First-principles data

Formula	Case	Theory	Remark	Result
amorphous In-Ga-O with In:Ga = 1:2	Ga atom (bonded to 5 O; 2.91 Å from the defect) at an O vacancy holding two H (charge +2; as one H on metal and a hydroxyl; the missing O was bonded to 2 In and 1 Ga; nearest metals Ga at 1.9 Å, In at 2.3 Å, In at 2.4 Å, In at 3.4 Å and Ga at 3.5 Å)	r2SCAN meta-GGA	not checked against measurements; a learned potential made the glass; includes a lasting rearrangement of the glass; without the cell's charged background, about 0.2 eV higher per unit of positive charge; with the core hole its sign may differ	ΔEB(Ga 1s, initial state) with respect to the pristine-film Ga average 0.20 eV; initial-state Ga 1s core-level shift (CLS) from the same atom's binding energy in the pristine structure -0.04 eV
amorphous Ga-Zn-O with Ga:Zn = 2:1	Ga atom (bonded to 4 O; 3.62 Å from the defect) at an O vacancy (charge 0; the missing O was bonded to 2 Ga and 1 Zn; nearest metals Ga at 1.2 Å, Ga at 1.5 Å, Zn at 2.7 Å, Ga at 3.5 Å and Zn at 3.6 Å)	r2SCAN meta-GGA	not checked against measurements; a learned potential made the glass; includes a lasting rearrangement of the glass; with the core hole its sign may differ	ΔEB(Ga 1s, initial state) with respect to the pristine-film Ga average -0.20 eV; initial-state Ga 1s core-level shift (CLS) from the same atom's binding energy in the pristine structure 0.18 eV
Ga2O3 in the amorphous state	Ga atom (neighbours O at 1.81, 1.85, 1.87 and 1.88 Å; nearest metal Ga at 2.81 Å; 2.11 Å from the defect) at an O vacancy (charge +2; the missing O was bonded to 3 Ga; nearest metals Ga at 2.1 Å, Ga at 2.2 Å, Ga at 3.0 Å, Ga at 3.1 Å and Ga at 3.3 Å)	r2SCAN meta-GGA	not checked against measurements; a learned potential made the glass; without the cell's charged background, about 0.2 eV higher per unit of positive charge; with the core hole its sign may differ	ΔEB(Ga 1s, initial state) with respect to the pristine-film Ga average 0.61 eV; initial-state Ga 1s core-level shift (CLS) from the same atom's binding energy in the pristine structure 0.73 eV
amorphous mixed oxide of indium, gallium and zinc in the atomic proportions 1:4:1	Ga atom (bonded to 4 O; 3.26 Å from the defect) at an O vacancy holding one H (charge +1; as H on metal; the missing O was bonded to 1 In, 1 Ga and 2 Zn; nearest metals Zn at 1.9 Å, Zn at 1.9 Å, In at 2.2 Å, Ga at 2.5 Å and Ga at 3.6 Å)	r2SCAN meta-GGA	not checked against measurements; a learned potential made the glass; without the cell's charged background, about 0.2 eV higher per unit of positive charge; with the core hole its sign may differ	ΔEB(Ga 1s, initial state) with respect to the pristine-film Ga average 0.14 eV; initial-state Ga 1s core-level shift (CLS) from the same atom's binding energy in the pristine structure 0.06 eV
amorphous In-Ga-O with In:Ga = 1:5	Ga atom (bonded to 5 O; 3.26 Å from the defect) at interstitial H (charge -1; as a hydroxyl; nearest metals Ga at 2.5 Å, In at 2.7 Å, Ga at 2.7 Å, Ga at 2.9 Å and Ga at 2.9 Å)	r2SCAN meta-GGA	not checked against measurements; a learned potential made the glass; metals trap two of the electrons, and in HSE06 such forms are almost never as stable as charge +1; without the cell's charged background, about 0.2 eV higher per unit of positive charge; with the core hole its sign may differ	ΔEB(Ga 1s, initial state) with respect to the pristine-film Ga average -0.07 eV; initial-state Ga 1s core-level shift (CLS) from the same atom's binding energy in the pristine structure 0.02 eV
amorphous Ga-Zn-O with Ga:Zn = 1:1	Ga atom (bonded to 4 O; 2.86 Å from the defect) at interstitial H (charge -1; as H on metal; nearest metals Zn at 1.6 Å, Zn at 1.8 Å, Ga at 2.9 Å, Zn at 3.2 Å and Zn at 3.3 Å)	r2SCAN meta-GGA	not checked against measurements; a learned potential made the glass; usually not the lowest form at this charge; without the cell's charged background, about 0.2 eV higher per unit of positive charge; with the core hole its sign may differ	ΔEB(Ga 1s, initial state) with respect to the pristine-film Ga average 0.40 eV; initial-state Ga 1s core-level shift (CLS) from the same atom's binding energy in the pristine structure 0.34 eV
amorphous Ga-Zn-O with Ga:Zn = 5:1	Ga atom (bonded to 6 O; 3.94 Å from the defect) at interstitial H (charge -1; as a hydroxyl; nearest metals Zn at 2.2 Å, Ga at 2.6 Å, Ga at 2.7 Å, Ga at 2.8 Å and Ga at 2.9 Å)	r2SCAN meta-GGA	not checked against measurements; a learned potential made the glass; metals trap two of the electrons; includes a lasting rearrangement of the glass; without the cell's charged background, about 0.2 eV higher per unit of positive charge; with the core hole its sign may differ	ΔEB(Ga 1s, initial state) with respect to the pristine-film Ga average -0.65 eV; initial-state Ga 1s core-level shift (CLS) from the same atom's binding energy in the pristine structure -0.34 eV
amorphous In-Ga-Zn oxide (In:Ga:Zn = 1:2:1)	Ga atom (bonded to 5 O; 3.73 Å from the defect) at interstitial H (charge -1; as H on metal; nearest metals In at 1.7 Å, Ga at 1.8 Å, Ga at 2.5 Å, Zn at 3.1 Å and Ga at 3.4 Å)	r2SCAN meta-GGA	not checked against measurements; a learned potential made the glass; usually not the lowest form at this charge; includes a lasting rearrangement of the glass; without the cell's charged background, about 0.2 eV higher per unit of positive charge; with the core hole its sign may differ	ΔEB(Ga 1s, initial state) with respect to the pristine-film Ga average -0.29 eV; initial-state Ga 1s core-level shift (CLS) from the same atom's binding energy in the pristine structure 0.08 eV
amorphous mixed oxide of indium, gallium and zinc in the atomic proportions 2:3:1	Ga atom (bonded to 4 O; 3.56 Å from the defect) at an O vacancy (charge +2; the missing O was bonded to 1 In and 2 Ga; nearest metals Ga at 1.9 Å, In at 2.0 Å, Ga at 2.2 Å, In at 2.9 Å and Ga at 3.6 Å)	r2SCAN meta-GGA	not checked against measurements; a learned potential made the glass; includes a lasting rearrangement of the glass; without the cell's charged background, about 0.2 eV higher per unit of positive charge; with the core hole its sign may differ	ΔEB(Ga 1s, initial state) with respect to the pristine-film Ga average -0.12 eV; initial-state Ga 1s core-level shift (CLS) from the same atom's binding energy in the pristine structure -0.08 eV
amorphous mixed oxide of indium, gallium and zinc in the atomic proportions 2:1:3	Ga atom (neighbours O at 1.85, 1.92, 1.96, 1.99 and 2.00 Å; nearest metal Zn at 2.85 Å), melt-quench model no. 6, without defects	r2SCAN meta-GGA	not checked against measurements; a learned potential made the glass	ΔEB(Ga 1s, initial state) with respect to the pristine-film Ga average -0.29 eV